First-principles data

When Ag2CoNiAl4 [P4mm] is calculated with PBEsol+SOC, the density of states within about 0.2 eV of the Fermi level is 0.321 states/eV per atom, the largest spin moment on one atom is 0.508 μB and the largest orbital moment on one atom, in size is 0.021 μB. We ran vdW-DF-cx on MnIr2Al3 [P4/mmm] (-3.6% (110) biaxial strain, out-of-plane dimension fixed) and found that its density of states within about 0.2 eV of the Fermi level is 0.416 states/eV per atom, its spin polarisation near the Fermi level is -67.42 % and its largest spin moment on one atom is 1.405 μB. We ran GGA-PBEsol on Mn2PdNiSb2 [R3m] (+2% (0001) biaxial strain, out-of-plane dimension fixed) and found that its density of states within about 0.2 eV of the Fermi level is 0.297 states/eV per atom, its spin polarisation near the Fermi level is 65.53 %, its largest spin moment on one atom is 3.811 μB, its energy relative to the unstrained cell is 10.99 meV/atom and its mean in-plane stress, positive in tension is 4.759 GPa. When MoRh2Pt [Pmm2] (+0.75% uniaxial strain along [010]) is calculated with GGA-PBEsol, the density of states within about 0.2 eV of the Fermi level is 1.049 states/eV per atom, the mean Fermi velocity is 3.558 10⁵ m/s, the energy relative to the unstrained cell is 1.025 meV/atom and the uniaxial stress, positive in tension is 2.921 GPa.